First-principles data

| Compound | Symmetry | Case | Functional | Result |
|---|---|---|---|---|
| aluminum | Fm-3m, no. 225 | - | r2SCAN meta-GGA | density of states within about 0.2 eV of the Fermi level 0.364 states/eV per atom; mean Fermi velocity 15.46 10⁵ m/s |
| GePd6Si2 | P-62m, no. 189 | +3% biaxial strain in the (0001) plane, other dimensions held | DFT (PBE) | density of states within about 0.2 eV of the Fermi level 0.225 states/eV per atom |